Computed values

vdW-DF3-opt2 predicts that Zr5TiIr2 (P-4m2) (remark: doubtful: it includes the strain energy of another functional's geometry) has an enthalpy of mixing ΔH_mix from the Pm-3n end members Ti3Ir and Zr3Ir of 21.91 meV atom⁻¹.